DFT results

Calculations on the gas-phase dissociation InH2(NMe3)⁺ → InH2⁺ + NMe3 with ωB97M-V//ωB97X-D3(BJ) (remark: not checked against measurements) yield a dissociation energy at 0 K of 2.03 eV.